Calculations on BaCu2O2 (space group I41/amd) (temperature: 150) with Boltzmann equation in the hybrid HSE06 yield a mean lattice thermal conductivity at 150 K by the Boltzmann equation in HSE06 of 4.91 W/(m K), a lattice thermal conductivity in its worst direction at 150 K by the Boltzmann equation in HSE06 of 3.59 W/(m K), a ratio of the best direction's lattice thermal conductivity to the worst's at 150 K by the Boltzmann equation in HSE06 of 1.55, a mean width of the phonons, as a share of their frequency, at 150 K by the Boltzmann equation in HSE06 of 2.09 % and a share of the lattice thermal conductivity that is tunnelling between modes at 150 K by the Boltzmann equation in HSE06 of 4.84 %.